Calculated properties

Ca2Cu2Si3 (Cmcm, orthorhombic) | r²SCAN | mean atoms-in-molecules (AIM) charge on Ca 1.35 e | mean atoms-in-molecules (AIM) charge on Cu -0.25 e | mean atoms-in-molecules (AIM) charge on Si -0.73 e
Ra4SiI4 (C2/m) | r²SCAN+rVV10 | mean atoms-in-molecules (AIM) charge on Ra 1.38 e | mean atoms-in-molecules (AIM) charge on Si -2.22 e | mean atoms-in-molecules (AIM) charge on I -0.82 e
CaRh4Si3 (P4/mmm, tetragonal) | r²SCAN | mean atoms-in-molecules (AIM) charge on Ca 1.41 e | mean atoms-in-molecules (AIM) charge on Rh -0.86 e | mean atoms-in-molecules (AIM) charge on Si 0.68 e
Bi2CmTiNbO9 (P21, monoclinic) | r²SCAN | mean atoms-in-molecules (AIM) charge on Bi 1.99 e | mean net atomic charge of curium from Bader analysis 2.14 e | mean atoms-in-molecules (AIM) charge on Ti 2.33 e | mean atoms-in-molecules (AIM) charge on Nb 2.84 e | mean atoms-in-molecules (AIM) charge on O -1.25 e
ordered Ba0.5Sr0.5As (P-62m, hexagonal) | r²SCAN+rVV10 | mean atoms-in-molecules (AIM) charge on Ba 1.30 e | mean atoms-in-molecules (AIM) charge on Sr 1.41 e | mean atoms-in-molecules (AIM) charge on As -1.35 e
Sr3Ni6Si2P4 (Immm, orthorhombic) | r²SCAN | mean atoms-in-molecules (AIM) charge on Sr 1.40 e | mean atoms-in-molecules (AIM) charge on Ni -0.12 e | mean atoms-in-molecules (AIM) charge on Si -0.10 e | mean atoms-in-molecules (AIM) charge on P -0.82 e
Ca2PtGe (Amm2) | r²SCAN | mean atoms-in-molecules (AIM) charge on Ca 1.38 e | mean atoms-in-molecules (AIM) charge on Pt -1.77 e | mean atoms-in-molecules (AIM) charge on Ge -0.99 e
ordered Y3SiTe0.5Se1.5 (C2/m, monoclinic) | r²SCAN+rVV10 | mean atoms-in-molecules (AIM) charge on Y 1.72 e | mean atoms-in-molecules (AIM) charge on Si -2.16 e | mean atoms-in-molecules (AIM) charge on Te -1.44 e | mean atoms-in-molecules (AIM) charge on Se -1.53 e
Y4AsS3 (Pm-3m, cubic) | r²SCAN | mean atoms-in-molecules (AIM) charge on Y 1.76 e | mean atoms-in-molecules (AIM) charge on As -2.00 e | mean atoms-in-molecules (AIM) charge on S -1.68 e
K2FeCl5·H2O (Pnma, orthorhombic) | r²SCAN+U | mean atoms-in-molecules (AIM) charge on K 0.88 e | mean atoms-in-molecules (AIM) charge on Fe 1.75 e | mean atoms-in-molecules (AIM) charge on O -1.25 e | mean atoms-in-molecules (AIM) charge on H 0.63 e | mean atoms-in-molecules (AIM) charge on Cl -0.70 e
wurtz-kesterite Li2CoSnS4 | r²SCAN | mean atoms-in-molecules (AIM) charge on Li 0.89 e | mean atoms-in-molecules (AIM) charge on Co 0.97 e | mean atoms-in-molecules (AIM) charge on Sn 1.60 e | mean atoms-in-molecules (AIM) charge on S -1.08 e
Li4AmAs2 (R-3m, rhombohedral) | r²SCAN | mean atoms-in-molecules (AIM) charge on Li 0.85 e | mean atoms-in-molecules (AIM) charge on Am 1.22 e | mean atoms-in-molecules (AIM) charge on As -2.31 e